potassium hexachloroniobate(V) (space group P2₁, monoclinic) / PBE+D3(BJ) / cell volume per atom: 29 A^3/atom
SnNbGe2 (space group P-4m2) / GGA-PBEsol / cell volume per atom: 27 A^3/atom